Calculated properties

## tetragonal InAuHf2 in I4/mmm
DFT (PBEsol) results
atomic volume: 19.5 Å³ per atom

## rhombohedral Mo2TiTaNb3 in R3m, superlattice period 1 + 1
BEEF-vdW results
atomic volume: 17.2 Å³ per atom

## PdAu in R-3m, 4 + 4 superlattice
TPSS results
atomic volume: 16.3 Å³ per atom

## tetragonal BiIn2CoLa in P4/mmm
PET-OMat-S (machine-learned potential) results
atomic volume: 26.2 Å³ per atom